| Crystal | Symmetry | Case | Theory | Result |
|---|---|---|---|---|
| Ti-Pd-Al compound TiPdAl | P63/mmc | (10-10) face, 15.4 Å thick | MS-B86bl | E_vac − EF 4.73 eV |
| Cd5MgSe2Te4 | P3m1 | substitutional Br impurity at the Te site (site 3 of 4), site fraction 1/12 | MACE-MPA-0 (machine-learned potential) | substitutional energy -0.22 eV |